Calculated properties

PBEsol predicts that Heusler Co2FeSi (remark: doubtful) has a N(E) within ~0.4 eV of EF of 0.791 states/eV per atom and a spin polarization ratio near the Fermi energy of -48.59 %.
HSE06 gives N substituting for C (site 4 of 4) in VSi3C4 in P3m1 (1 in 16) a net spin magnetization integrated over the cell of 0.967 Bohr magnetons and a largest on-site spin moment of 0.229 Bohr magnetons.
rev-vdW-DF2 gives monoclinic Si3GeCSn in Cm (remark: doubtful) a N(E) within ~0.4 eV of EF of 0.144 states/eV per atom.
PET-OMat-S (machine-learned potential) gives the hexagonal Ta5NbN6(10-10) surface in P-62m (13.5 Å thin film) a surface energy σ of 2.82 J/m2.
PBE predicts that orthorhombic ZnCd3S3Se in Amm2 has a mass density of 4.730 g/cc, a ⟨dNN⟩ of 2.477 angstrom, a cell length a of 4.156 angstrom, a unit-cell edge length b of 8.286 angstrom, a cell length c of 11.78 angstrom and an average distance d_avg from Zn to the 4 nearest atoms of 2.446 angstrom.
r²SCAN gives Cd at the Na position (site 2 of 3) in trigonal NaAgCl2 in P3m1 (Cd doping level: 11.1%) a cell length a of 3.979 angstrom, a cell length c of 19.13 angstrom, a ⟨dNN⟩ (dopant site, 6-fold coordination) of 2.938 angstrom and a change in cell volume per atom of 1.351 %.
PBE predicts that the orthorhombic HfPtSi2(010) surface in Pmn2_1 (11.5 Å thin film) has a surface energy σ of 1.71 J/m2.
LDA predicts that monoclinic Mg3AlCd3 in Cm has an average distance d_avg from Al to the 12 nearest atoms of 2.999 angstrom and an average distance d_avg from Cd to the 12 nearest atoms of 3.041 angstrom.